Simulation summary

Compound, Space group, Method, net magnetization [Bohr magnetons per atom]
K2NaFeO2, Ibam, r²SCAN, 0.00
LiNbN2, P-3m1, r²SCAN, 0.00